TaSb3O8 in Pc, (10-2) surface
functional: r2SCAN meta-GGA
surface energy γ: 0.92 J/m^2

(221) L12 Cu$_3$Au surface
functional: r2SCAN meta-GGA
surface energy γ: 1.48 J/m^2

(100) KSbP$_2$Se$_6$ surface in P2$_1$
functional: r²SCAN+rVV10
surface energy γ: 0.27 J/m^2

K$_3$(SH)S in P2$_1$/c
functional: HSE06 hybrid DFT
calculated minimum vertical gap between the valence and conduction bands: 2.84 eV

NOClF$_4$ in I4cm
functional: r²SCAN+rVV10
depth of the hole polaron level: 2.78 eV
energy gain upon hole self-trapping: 1.329 eV

YHf2B6 in P6/mmm, (30-32) surface
functional: r2SCAN meta-GGA
vacuum work function: 3.53 eV

(10$\bar{2}$) Hf$_3$Ni$_7$ surface in P$\bar{1}$, no spin
functional: r2SCAN meta-GGA
surface energy γ: 2.41 J/m^2

(120) ZnAl$_2$GeN$_4$ surface in Pmn2$_1$
functional: r2SCAN meta-GGA
surface energy γ: 2.12 J/m^2

Al$_{31}$BN$_{32}$ in P$\bar{4}$3m
functional: r2SCAN meta-GGA
calculated energy band gap: 3.91 eV

LiCo$_2$Ni$_5$ in Fmm2
functional: r2SCAN meta-GGA
bulk modulus K: 182 GPa

Pt$_2$HfSi in Pnma
functional: r2SCAN meta-GGA
magnetization M: 0.00 μ_B/atom

β-yttrium pyrosilicate in C2/m
functional: HSE06 hybrid DFT
calculated minimum vertical gap between the valence and conduction bands: 6.60 eV
bandgap calculated with spin–orbit coupling (SOC): 6.60 eV